Simulation summary

AgGeY2 (#38) | HSE06 | volume per atom: 24.3 A^3/atom
Na5HBr3F (Cm) | PBEsol | volume per atom: 21.3 A^3/atom
Hg2OTe (#122) | r2SCAN | volume per atom: 24.9 A^3/atom
AlBS4Zn (#82) | r2SCAN | volume per atom: 18.7 A^3/atom